First-principles data

## C$_2$H$_6$Zn (space group P2$_1$/c), pressurized to 3 GPa
r2SCAN+D4 results
electron band mass: 0.89 m_0